Calculated properties

We ran the study of doping limits (r²SCAN+rVV10, against HSE06's band edges) on HgSb4Te7 (P-3m1, trigonal) and found that its n-type dopability limit below the conduction-band minimum (CBM) is 0.11 eV.